When gas-phase silyl group transfer between SiH₃N(CH₃)₂ and SiHCl₃ producing CH₃N(CH₃)SiH₂SiCl₃ and H₂ is calculated with ωB97X-D3(BJ), the entropy of activation at 298 K and 1 bar (singlet pathway, from separated reactants) is -177.0 J/(mol K) and the zero-point energy of the singlet transition state relative to the separated reactants is -0.4 kJ/mol.
When an O atom (bonded to 2 In and 1 Ga at 1.89 to 2.11 Å) in amorphous In-Ga-Zn oxide (In:Ga:Zn = 1:1:2) (defect-free, quenched sample 3) is calculated with DFT-r2SCAN (remark: such values missed their lab check; a learned potential made the glass), the C_Q(¹⁷O) is 5.53 MHz and the asymmetry parameter η of the electric field gradient tensor is 0.49.
When the reaction MoO2Br2(g) + 3 H2(g) → Mo(s) + 2 HBr(g) + 2 H2O(g) is calculated with CCSD(T) with measured sublimation enthalpies, the Δ_rH(298 K) is -0.51 eV.
We ran r2SCAN ΔSCF on r2SCAN+rVV10 geometries on a surface Ga atom (bonded to 3 O, and to C of the adsorbate; 1.2 Å below the adsorbate-free surface's top heavy atom) beside intact adsorbed CF2 on bare amorphous InGaZnO4 (coverage 0.86 per nm²) (remark: its lab check passed, but had no case like this; one small patch, and a learned potential made the glass; its calibration, in a metal, may not carry over; at best metastable, as a reacted form is lower; a bond of the surface opens) and found that its binding energy E_b of the gallium 2p3/2 level with respect to the vacuum level of the surface without adsorbates (calibrated to one measured line) is 1123.32 eV.
When gaseous OsF4⁺ (quartet, cation of: osmium tetrafluoride) is calculated with ωB97X-D3(BJ) (remark: a ground state's spin is unsure), the Os(center)–F(ligand) distance is 1.795 Å, the smallest F–Os–F bond angle is 90 deg and the maximum bond angle θ(F-Os-F) is 180 deg.
We ran rev-vdW-DF2//r2SCAN+rVV10 on the reaction Mo(CO)6 → Mo(CO)5* + CO at a full inhibitor layer of butanoic acid (bound by nPrCOOH + NH2* → C4H7O2* + NH3; 4.3 per nm²) on amorphous Si3N4 with 4.3 NH2 and 4.3 NH per nm² (1.16 nm² cell) (remark: not checked against measurements; its edge-sharing tetrahedra may be unusually reactive; one patch of a glass that a learned potential made; the slab has a lower form) and found that its transition-state energy relative to the separated reactants is 2.22 eV, its activation barrier relative to the adsorbed state is 2.61 eV, its ΔE‡ shift of the TS level by the inhibitor (inhibited − uninhibited, best site on each) is 1.55 eV, its final-state energy with products adsorbed, relative to reactants at infinite separation is 2.19 eV and its reaction energy between isolated reactants and isolated products is 1.85 eV.
We ran r2SCAN+rVV10//rev-vdW-DF2 on the reaction hfac* + H2O* → Hhfac* + OH* on Ir(211) (Hhfac: hexafluoroacetylacetone (enol), hfac: hexafluoroacetylacetonate) (remark: not checked against measurements) and found that its ΔE_r (each adsorbed species calculated separately) is -0.43 eV.
We ran r2SCAN on r2SCAN+rVV10 geometries on Ce in place of Zr at the 180° domain wall on (010) in polar orthorhombic (Pca21) ZrO2 (with the tetragonal pattern kept and the polar layers in register, charge 0, defect at (0, 0, 0) of the non-polar parent's cell, one defect per 54 Å² of wall, wall moving with oxygen staying in its cation tetrahedron) (remark: not checked against measurements) and found that its energy barrier for the DW to step through the point defect, easy direction of motion is 0.037 eV, its harder-direction activation barrier for a domain-wall step across the defect is 0.134 eV, its E_a for domain-wall motion past the defect (overall, easy direction) is 0.302 eV, its overall energy barrier for the domain wall to pass the defect, harder direction is 0.305 eV and its domain-wall propagation barrier in the absence of the defect, at equal wall area is 0.056 eV.